{"compound": "KTiI3", "space_group": "P1", "method": "r2SCAN+U+rVV10", "hole effective mass along a [m₀]": 2.0, "effective hole mass along the ab-plane normal [m₀]": 28, "hole effective mass along the b axis [m₀]": 41}
{"compound": "NaBaAgSnSe4", "space_group": "I-4", "method": "r2SCAN+rVV10", "effective hole mass parallel to the ab plane [m₀]": 0.69, "hole effective mass along the c axis [m₀]": 2.2}